Compound	Symmetry	Theory	Bulk modulus K [GPa]	lab value
Mg3Ti2O6	C2/m	r2SCAN+U	172	-
BaTh3ON4	#160	DFT (r2SCAN)	139	-
Pd3Cd	#194	DFT (r2SCAN)	152	-
Ra2RhO5	#62	DFT (r2SCAN)	80	-
defect chalcopyrite ZnGa2S4	-	DFT (r2SCAN)	51	-
V5Mn4C2	#139	DFT (PBEsol)	267	-
RaLaV2O6	#129	r2SCAN+U	167	-
Pd2VSe4	#55	DFT (r2SCAN)	61	-
LiH	#216	r2SCAN+rVV10	27	LiH (B1 (NaCl type), Fm-3m): bulk modulus = 34.24 GPa
MgV2O5	#63	DFT (r2SCAN)	111	-
Cu2ZnCr8TiS16	P-4m2	DFT (r2SCAN)	95	-
BaTa2Se4	#25	r2SCAN+rVV10	72	-
Mo2FeB2	#127	DFT (r2SCAN)	288	-
Mn3Al2B3	#63	DFT (r2SCAN)	134	-
CeSm2Ru2	#15	DFT (r2SCAN)	77	-
MgNi2CoO6	R3	r2SCAN+U	198	-
Sr3As4O12Cl2	P-3	r2SCAN+rVV10	50	-
Mn3Pb	#63	DFT (r2SCAN)	62	-
NaCu2O2	#12	r2SCAN+U	74	-
MgNiH2	#123	DFT (r2SCAN)	102	-
MoReOs8	#38	DFT (r2SCAN)	407	-
BiVO4	#9	DFT (r2SCAN)	58	BiVO4 (C2/c): bulk modulus = 150 GPa
CoFe3In4O12	P63/mmc	r2SCAN+U	187	-
HgReCl6	R-3	r2SCAN+rVV10	36	-